Calculated properties

formula	symmetry	system	theory	RPBE-calculated chlorine adsorption energy ΔE_Cl* [eV]	DFT-RPBE OH adsorption energy [eV]	RPBE adsorption energy of Cl relative to that of OH [eV]
Mg2TiB4	R-3m	(0001) surface, slab: large	RPBE	-1.78	-1.73	-0.05
Fe2AlB2	Cmmm	(111) surface, slab: large	RPBE	-0.68	-0.41	-0.27